First-principles data

| Compound | Space group | Method | Remark | Result |
|---|---|---|---|---|
| CsCl3 | Pnma | r²SCAN+rVV10 | - | mean atoms-in-molecules (AIM) basin volume for Cs 36.7 Å^3; mean atoms-in-molecules (AIM) basin volume for Cl 30.5 Å^3 |
| Li2PtO3 | No. 12 | DFT-r2SCAN | - | ratio of bulk modulus to shear modulus 2.05; compressional wave velocity 5.02 km/s; sound velocity v_T (shear mode) 2.73 km/s; average elastic wave velocity v_m 3.05 km/s; Debye characteristic temperature 432 K; minimum phonon thermal conductivity 1.3 W m⁻¹ K⁻¹ |
| CoSbF5 | No. 15 | r²SCAN+U | - | T_N 6.5 K; T_MFA 25 K; θ_CW -24 K; spin-wave bandwidth 4.4 meV; max. magnon speed 2.4 km/s; spin-wave velocity along the slowest direction 0.44 km/s |
| YRhAl11 | C2/m | DFT-r2SCAN | - | formation energy from the elements -0.31 eV/atom |
| Ca4Au5Zn2 | P2/m | DFT-r2SCAN | - | average Bader charge of Ca 1.43 e; average Bader charge of Au -1.04 e; average Bader charge of Zn -0.27 e |
| Ag3MnCr8S16 | No. 160 | DFT-r2SCAN | - | average Bader charge of Ag 0.50 e; average Bader charge of Mn 1.27 e; average Bader charge of Cr 1.40 e; average Bader charge of S -0.87 e |
| Pt3AgB | P-6m2 | DFT-r2SCAN | - | absorption cross section per unit volume of a small sphere in water from 400 to 700 nm 19 μm²/μm³; absorption cross section per unit volume of a small sphere in water from 700 to 1350 nm 4.4 μm²/μm³ |
| NiPtCuGa | F-43m | DFT-r2SCAN | elastically unstable | crystal density 12.6 g/cm³ |